Task: estimate the DFT-r2SCAN result for SrRhIrSn₂ (P4/nmm, #129).
Answer: Sr 4d partial density of states at the Fermi level per eV per Sr atom 0.37, Rh 4d partial density of states at the Fermi level per eV per Rh atom 0.62, Ir 5d partial density of states at the Fermi level per eV per Ir atom 0.28, Sn 5s partial density of states at the Fermi level per eV per Sn atom 0.046 and Sn 5p partial density of states at the Fermi level per eV per Sn atom 0.41

Q: What does DFT-r2SCAN give for Fe5Ni7 (C2/m)?
A: The Fe 3d partial density of states at the Fermi level per eV per Fe atom is 0.47 and the Ni 3d partial density of states at the Fermi level per eV per Ni atom is 0.59.

Task: estimate the r²SCAN+U result for CaBi₄Cu₃O₁₂ (Im3̄, #204).
Answer: Ca 3d partial density of states at the Fermi level per eV per Ca atom 0.004, Bi 6s partial density of states at the Fermi level per eV per Bi atom 0.14, Bi 6p partial density of states at the Fermi level per eV per Bi atom 0.026, Cu 3d partial density of states at the Fermi level per eV per Cu atom 0.097 and O 2p partial density of states at the Fermi level per eV per O atom 0.12

Task: estimate the DFT-r2SCAN result for LaYPt₂Ga₂ (P3̄m1, #164).
Answer: La 5d partial density of states at the Fermi level per eV per La atom 0.77, La 4f partial density of states at the Fermi level per eV per La atom 0.13, Y 4d partial density of states at the Fermi level per eV per Y atom 0.68, Pt 5d partial density of states at the Fermi level per eV per Pt atom 0.25, Ga 4s partial density of states at the Fermi level per eV per Ga atom 0.024 and Ga 4p partial density of states at the Fermi level per eV per Ga atom 0.82

Q: What does DFT-r2SCAN give for ScZrPd2 (Cmcm)?
A: The Sc 3d partial density of states at the Fermi level per eV per Sc atom is 0.66, the Zr 4d partial density of states at the Fermi level per eV per Zr atom is 1.12 and the Pd 4d partial density of states at the Fermi level per eV per Pd atom is 0.23.

Task: estimate the DFT-r2SCAN result for HfNbCN (R3m, #160).
Answer: Hf 5d partial density of states at the Fermi level per eV per Hf atom 0.22, Nb 4d partial density of states at the Fermi level per eV per Nb atom 0.81, C 2p partial density of states at the Fermi level per eV per C atom 0.12 and N 2p partial density of states at the Fermi level per eV per N atom 0.14

Task: estimate the DFT-r2SCAN result for Co₈Ga (I4/mmm, #139).
Answer: Co 3d partial density of states at the Fermi level per eV per Co atom 0.55, Ga 4s partial density of states at the Fermi level per eV per Ga atom 0.054 and Ga 4p partial density of states at the Fermi level per eV per Ga atom 0.22

Q: What does DFT-r2SCAN give for Mg₄NiAg₃ (P4/mmm, #123)?
A: The Ni 3d partial density of states at the Fermi level per eV per Ni atom is 0.71 and the Ag 4d partial density of states at the Fermi level per eV per Ag atom is 0.027.